Calculated properties

[a mean-field microkinetic model on r2SCAN+rVV10//rev-vdW-DF2 (worse than guessing on published processes)] thermal ALD of WSi2 on Si-terminated tetragonal WSi2(112) from W(CO)6, then SiHCl3, then H2, doses: 10 Pa for 2 s then 100 Pa for 10 s then 100 Pa for 10 s, with 5 s purges (remark: this model missed its lab check; growth from the precursor alone may be false; the model has no sink for the precursor's carbon, so any that stays limits growth; no growth of WSi2, with solid SiC favoured; that may be false, as this functional puts deposition too far uphill): net GPC (Si, 200 °C) = 0.00 atoms/nm², net GPC (W, 200 °C) = 0.00 atoms/nm²
[HSE06-D3(BJ)//r2SCAN+rVV10] amorphous Si3N4 with 4.3 NH2 and 4.3 NH per nm², reaction N-H* + HfCp(NMe2)3 → N-Hf(C5H5)(NMe2)2* + HNMe2 (HfCp(NMe2)3 = (cyclopentadienyl)tris(dimethylamido)hafnium) at a full inhibitor layer of 2,2,6,6-tetramethyl-3,5-heptanedione (enol) (bound by Hthd + NH2* → C11H19O2* + NH3; 1.7 per nm²), less one molecule per cell,, 1.16 nm² cell (remark: not checked against measurements; its edge-sharing tetrahedra may be unusually reactive; one patch of a glass that a learned potential made; the reference layer relaxed to a lower form; the slab has a lower form): transition-state energy referenced to the reactants at infinite separation = 0.00 eV, activation barrier from the adsorbed state = 0.98 eV, shift of the transition-state energy by the inhibitor, inhibited less uninhibited surface, each at its best site = 0.59 eV, energy of the adsorbed products relative to the separated reactants = -0.40 eV, reaction energy from the separated reactants to the separated products = -0.73 eV